First-principles data

At the PET-OMat-S (machine-learned potential) level, tetragonal Al$_4$GaN$_5$ in #82 (+3% strain along [110], no Poisson relaxation) shows a strain energy of 10.29 meV atom⁻¹ and a uniaxial stress (+ tensile, − compressive) of 9.859 GPa.

According to SevenNet-l3i5 (machine-learned potential), tetragonal N$_4$UW in #123 (+1.5% biaxial strain in (001), no Poisson relaxation) has a strain energy of 11.13 meV atom⁻¹ and a mean in-plane normal stress in the tension-positive convention of 10.60 GPa.

At the SevenNet-0 (machine-learned potential) level, orthorhombic AlIr$_6$Zn$_5$ in #71 (-2% uniaxial strain parallel to [100]) shows a strain energy of 2.328 meV atom⁻¹ and a uniaxial stress (+ tensile, − compressive) of -3.124 GPa.

At the r2SCAN+D3(BJ) level, triclinic C$_9$H$_5$N in #2 (+1.5% biaxial strain parallel to (010)) shows a strain energy of 0.642 meV atom⁻¹ and a mean in-plane normal stress in the tension-positive convention of 0.624 GPa.

According to MACE-MPA-0 (machine-learned potential), SrAg3Al2 in P6/mmm (-1.5% uniaxial strain along [0001]) has a strain energy of 1.039 meV atom⁻¹ and a uniaxial stress (+ tensile, − compressive) of -1.025 GPa.

At the PET-OMAD-S (machine-learned potential) level, rhombohedral NY$_5$ in #166 (-1.5% uniaxial strain parallel to [1-100]) shows a strain energy of 1.671 meV atom⁻¹ and a uniaxial stress (+ tensile, − compressive) of -1.404 GPa.

At the GFN1-xTB (tight binding) level, Si5CSn4 in R3m (+0.5% biaxial strain in the (11-20) plane) shows a strain energy of 0.271 meV atom⁻¹ and a mean in-plane normal stress in the tension-positive convention of 0.465 GPa.

According to PET-OMAD-S (machine-learned potential), orthorhombic Ag$_3$Au$_2$ in #71 (+5.4% [010]/[100] shear strain) has a strain energy of 7.144 meV atom⁻¹ and a shear stress of 2.566 GPa.

At the PET-OMat-S (machine-learned potential) level, Sc2Cu2Ga in P4/mbm (-1.2% uniaxial strain along [110]) shows a strain energy of 0.804 meV atom⁻¹ and a uniaxial stress (+ tensile, − compressive) of -1.224 GPa.

At the SevenNet-0 (machine-learned potential) level, tetragonal Au$_2$CuPd$_5$ in #139 (+2.25% uniaxial strain parallel to [100]) shows a strain energy of 1.917 meV atom⁻¹ and a uniaxial stress (+ tensile, − compressive) of 1.577 GPa.

At the r2SCAN level, y-YPS (-1% biaxial strain parallel to (010)) shows a strain energy of 1.657 meV atom⁻¹ and a mean in-plane normal stress in the tension-positive convention of -1.818 GPa.

At the PET-OMAD-S (machine-learned potential) level, orthorhombic AlAs$_2$Ga$_4$Sb$_3$ in #44 (-1% biaxial strain parallel to (100)) shows a strain energy of 1.928 meV atom⁻¹ and a mean in-plane normal stress in the tension-positive convention of -1.166 GPa.